Computed values

r2SCAN+rVV10 predicts that monoclinic Cs₂NiP₂S₆ (space group P2₁/c) has a hole mass (along b) of 2.3 m_e and a hole mass (at 4° from c) of 3.2 m_e. r2SCAN+rVV10 predicts that C8H16CdCl4N6O2 (space group P-1) has a nearest neighbours (N–H) of 1.02 Å, a nearest neighbours (C–H) of 1.09 Å, a nearest neighbours (C–O) of 1.21 Å, a nearest neighbours (C–N) of 1.31 Å, a nearest neighbours (H–Cl) of 2.17 Å and a nearest neighbours (Cd–Cl) of 2.47 Å. r2SCAN+U+rVV10 shifted to the HSE06 gap gives cubic K₂CdVCl₆ (space group Fm-3m) an onset of direct absorption at 10 per μm of 5.85 eV, a direct absorption at 589 nm of 0.00 per μm and an efficiency of an ideal solar cell 0.5 μm thick by direct absorption of 0.1 %. DFT (r2SCAN) gives Mo2N3 (space group Cm) an elastic constant (C46) of -3.2 GPa. hybrid DFT (HSE06) gives LaYMo2O8 (space group I-4) a sizes of the largest moments within atomic spheres (Mo) of 0.46 μB. r2SCAN+rVV10 gives monoclinic C₈H₈Cl₂Pt (space group P2₁/c) a mean Bader basin volume (Pt) of 18.4 Å³, a mean Bader basin volume (C) of 9.9 Å³, a mean Bader basin volume (H) of 5.9 Å³ and a mean Bader basin volume (Cl) of 30.8 Å³. DFT (r2SCAN) predicts that monoclinic Zr₂TiIn (space group C2/m) has a field gradient Vzz (Zr) of 2.41 ×10²¹ V/m², a field gradient's asymmetry (Zr) of 0.57, a quadrupole coupling size (Zr) of 10.3 MHz, a highest NQR line (Zr) of 2.92 MHz, a field gradient Vzz (Ti) of -1.70 ×10²¹ V/m² and a field gradient's asymmetry (Ti) of 0.60. DFT (r2SCAN) predicts that Sr4N2HBr (space group R-3m) has a distance to the next valence band of 0.00 eV. r2SCAN+rVV10 gives tetragonal Cu₂AsTe₄ (space group P-42m) an absorption of a small sphere in water (400 to 700 nm) of 20 μm²/μm³ and an absorption of a small sphere in water (700 to 1350 nm) of 11 μm²/μm³. DFT (r2SCAN) gives monoclinic La₂Si₃O₉ (space group C2/m) an energy above hull of 72 meV/atom, a cohesive energy of 6.71 eV/atom and a density of 5.35 g/cm³. DFT (r2SCAN) predicts that Ca2CoB10 (space group Pbam) has a states at the Fermi level per eV per atom of its element (Ca 3d) of 0.024, a states at the Fermi level per eV per atom of its element (Co 3d) of 0.42 and a states at the Fermi level per eV per atom of its element (B 2p) of 0.013. r2SCAN + spin-orbit coupling predicts that monoclinic Ba₄AgGaS₆ (space group P2₁/c) has a valence spin splitting of 0.00 meV, a valence spin splitting coefficient α of 0.00 eV Å, a conduction spin splitting of 0.00 meV and a conduction spin splitting coefficient α of 0.00 eV Å.